First-principles data

When the point defect Ru_V in tetragonal VIr (1/16 substitution) is calculated with SevenNet-0 (machine-learned potential), the substitution energy is 0.46 eV. When the point defect Co_Pt (site 2 of 2) in orthorhombic Pt3Si in Pnma (1/24 substitution) is calculated with MACE-MPA-0 (machine-learned potential), the substitution energy is 0.59 eV. When the point defect Cd_Pd in tetragonal Pd2AuAl in P4/mmm (1/16 substitution) is calculated with PET-MAD-S 1.6 (machine-learned potential), the substitution energy is 1.00 eV. When the point defect S_Se in monoclinic Sc2CuSe in P2_1/m (1/8 substitution) is calculated with hybrid DFT (HSE06), the substitution energy is -0.53 eV. When the point defect Si_In (site 4 of 5) in trigonal In5GaTe4Se2 in P3m1 (1/15 substitution) is calculated with DFT (r2SCAN), the substitution energy is 1.42 eV. We ran DFT (r2SCAN) on the point defect Hg_Zn (site 4 of 7) in monoclinic CdZn7S8 in Pm (1/14 substitution) and found that its substitution energy is 1.69 eV. When Na substituting for K (next to 6 Bi and 8 K) in K5AuBi2 in R-3m (1 in 20) is calculated with PBEsol+D3(BJ) (remark: doubtful: it includes the strain energy of another functional's geometry), the substitution energy is 0.43 eV. We ran r2SCAN+rVV10 on the point defect Mg_Ag in rhombohedral AgNiTe2 in R-3m (1/7 substitution) and found that its substitution energy is -1.03 eV. When the point defect Fe_Ni (4-fold site) in hexagonal Ni2Mo3O8 in P6_3mc (1/4 substitution) is calculated with DFT (r2SCAN) (remark: doubtful: a label or description may not fit the structure that was computed), the substitution energy is -1.17 eV. When Ag substituting for Pd (6-fold site) in LuPdAl in P31m (1 in 9) is calculated with hybrid DFT (HSE06), the substitution energy is 1.86 eV. We ran PET-MAD-S 1.6 (machine-learned potential) on Ca substituting for K in KCuBi2S4 in P21 (1 in 4) and found that its substitution energy is -1.00 eV. When the point defect Sn_Pb (site 3 of 4) in triclinic MgPb7Se8 in P-1 (1/14 substitution) is calculated with SevenNet-l3i5 (machine-learned potential), the substitution energy is 0.25 eV. When Sb substituting for P in Cu2PS4 in I-42m (1 in 8) is calculated with MS0 (remark: doubtful: it includes the strain energy of another functional's geometry), the substitution energy is 1.25 eV. We ran PET-OMat-S (machine-learned potential) on Mn substituting for Fe in FeZn6 in Fm-3m (1 in 4) and found that its substitution energy is -0.09 eV. When the point defect Pb_Al in orthorhombic PtPd2Al in Fmmm (1/8 substitution) is calculated with PET-OMat-S (machine-learned potential), the substitution energy is 2.26 eV. When the point defect Nb_Ta in cubic Tl3TaS4 in I-43m (1/4 substitution) is calculated with DFT (r2SCAN), the substitution energy is 0.15 eV. When the point defect Pt_Co (next to 6 Sc and 3 Zn) in trigonal ScCoZn in P31m (1/9 substitution) is calculated with DFT (LDA) (remark: doubtful: it includes the strain energy of another functional's geometry), the substitution energy is -1.66 eV. When In substituting for Si (site 1 of 2) in HfWSi2C4 in P3m1 (1 in 8) is calculated with DFT (r2SCAN), the substitution energy is 2.56 eV. We ran r2SCAN+rVV10 on the point defect Ru_Ta (13-fold site) in tetragonal Ta2Se in P4/nmm (1/16 substitution) and found that its substitution energy is 0.48 eV. When Li substituting for Ga in V2GaC in P63/mmc (1 in 8) is calculated with DFT (r2SCAN), the substitution energy is 1.16 eV. When the point defect Al_In in rhombohedral InGeTe in R-3m (1/8 substitution) is calculated with PBEsol+D3(BJ) (remark: doubtful: it includes the strain energy of another functional's geometry), the substitution energy is -0.22 eV. We ran PET-OMAD-S (machine-learned potential) on the point defect S_Te in stannite Cu2ZnSiTe4 (1/16 substitution) and found that its substitution energy is -0.62 eV. We ran DFT (r2SCAN) on the point defect Sr_Ca in monoclinic BaCaAg2Zn2 in C2/m (1/4 substitution) and found that its substitution energy is 0.25 eV. When the point defect Bi_Te in rhombohedral BeTe in R-3m (1/26 substitution) is calculated with rVV10, the substitution energy is 1.93 eV.